BEEF-vdW predicts that molybdenum at the chromium position (Mo_{Cr}) in CaCrNiAs2 (I-4m2) (1 out of 5) has a density of states within about 0.4 eV of the Fermi level of 0.558 states/eV per atom, a spin polarisation near the Fermi level of 30.28 %, a net spin moment of the cell of 9.589 μB and a largest spin moment on one atom of 2.467 μB.

r2SCAN+D3(BJ) predicts that Li3MgAl4 (P-4m2) has a density of states within about 0.4 eV of the Fermi level of 0.306 states/eV per atom.

LDA gives As substituting for S (site 3 of 3) in Ag2GaS3 (Cc) (1 in 24) a density of states within about 0.4 eV of the Fermi level of 0.517 states/eV per atom.

GGA-PBEsol predicts that Hg substituting for Ga (next to 8 Ir and 4 V) in VIr4Ga3 (C2/m) (1 in 12) (remark: doubtful: it relaxed to a cell whose proportions differ from the given one's by over 8%) has a density of states within about 0.4 eV of the Fermi level of 0.526 states/eV per atom, a spin polarisation near the Fermi level of 14.43 %, a net spin moment of the cell of 0.772 μB and a largest spin moment on one atom of 0.223 μB.

GGA-PBEsol predicts that a neutral native silver interstitial (Ag_{i}) in Ag5Cu2 (C2/m) (supercell size: 35 atoms) has a density of states within about 0.4 eV of the Fermi level of 0.279 states/eV per atom.

HSE gives zirconium at the niobium position (Zr_{Nb}) in NbMo7 (R-3m) (1 out of 4) a density of states within about 0.4 eV of the Fermi level of 0.396 states/eV per atom.

r2SCAN-L gives LaInAl (P-6m2) a density of states within about 0.4 eV of the Fermi level of 0.545 states/eV per atom.

r²SCAN gives palladium at the nickel position (Pd_{Ni}) in Mn4NiAuN2 (P-6m2) (1 out of 4) a density of states within about 0.4 eV of the Fermi level of 0.551 states/eV per atom, a spin polarisation near the Fermi level of -4.75 %, a net spin moment of the cell of 54.13 μB and a largest spin moment on one atom of 3.351 μB.

LAK predicts that CdZr3 (Fmmm) has a density of states within about 0.4 eV of the Fermi level of 0.904 states/eV per atom.

HSE predicts that a neutral aluminum-site vacancy (V_{Al}) (next to 8 Cu and 4 Ni) in NiCu5Al2 (P4/mmm) (supercell size: 32 atoms) has a density of states within about 0.4 eV of the Fermi level of 0.275 states/eV per atom.

HSE gives a neutral zinc-on-tellurium antisite defect (Zn_{Te}) in La5Zn2Te (I4/mcm) (supercell size: 32 atoms) a density of states within about 0.4 eV of the Fermi level of 0.798 states/eV per atom.

GGA-PBEsol predicts that Hf substituting for Zr (site 1 of 2) in MgZr6Sn (P-6m2) (1 in 18) has a density of states within about 0.4 eV of the Fermi level of 0.891 states/eV per atom.